* monoclinic Mn16SiC4 [C2/m, monoclinic]: r²SCAN intraband plasma frequency 1.11 eV, square root of the mean-square Fermi velocity 1.16 ×10⁵ m/s, product of resistivity and mean free path 51.6 ×10⁻¹⁶ Ω m², ω_p,min 0.84 eV, largest principal value of ω_p 1.37 eV, product of bulk resistivity and mean free path (ρ_0λ) along the optimal axis 36.2 ×10⁻¹⁶ Ω m²
* Sc4TaRu5 [P4/mmm]: r²SCAN average volume per atom 16 Å³/atom
* orthorhombic CdCeCsSe3 [Cmcm, orthorhombic]: r²SCAN+rVV10 magnetization M 0.0 Bohr magnetons per atom
* C26H26S2 [P-1]: r²SCAN+rVV10 C–H nearest-neighbor distance 1.08 Å, nearest-neighbour C–C distance 1.38 Å, C–S nearest-neighbor distance 1.75 Å
* orthorhombic RhScY [Pnma, orthorhombic]: r²SCAN free-carrier plasma energy without interband screening 2.11 eV, lowest principal unscreened plasma frequency 1.76 eV, lowest-energy plasmon 12.55 eV, total solar absorptance of an opaque surface 47 %, visible transmittance T_vis at a film thickness of 10 nm 29 %, width of the hyperbolic region 0.00 eV
* tetragonal CoMoTa2 [P4/mmm, tetragonal]: r²SCAN saturation magnetic polarisation J_s 0.23 T, P(E_F) 60 %
* orthorhombic NiMnO3H [Cmc21, orthorhombic]: r²SCAN+U per-atom electron population of the occupied H(1s) states 0.3, occupied H 1s band centre relative to the VBM -6.98 eV
* orthorhombic FeSrCsF6 [Imma, orthorhombic]: r²SCAN+U average net Bader charge per Cs atom 0.94 e, average net Bader charge per Sr atom 1.73 e, average net Bader charge per Fe atom 2.13 e, average net Bader charge per F atom -0.80 e
* triclinic TiGa2InBr6 [P-1, triclinic]: r²SCAN+U+rVV10 calculated bandgap energy 0.8 eV
* tetragonal Bi2EuO4I [P4/mmm, tetragonal]: r²SCAN average net Bader charge per Eu atom 2.12 e, average net Bader charge per Bi atom 1.83 e, average net Bader charge per O atom -1.28 e, average net Bader charge per I atom -0.64 e
* TbMo6S8 [R-3]: r²SCAN average net Bader charge per Tb atom 2.01 e, average net Bader charge per Mo atom 0.98 e, average net Bader charge per S atom -0.99 e
* orthorhombic Zn2PdBa [Cmcm, orthorhombic]: r²SCAN mean Ba Bader volume 28.9 Å^3, mean Pd Bader volume 23.3 Å^3, mean Zn Bader volume 20.8 Å^3